Task: estimate the DFT (PBEsol) result for N_O (site 2 of 2) in VY3O6 (R-3) (1/24 substitution).
Answer: substitution energy 2.95 eV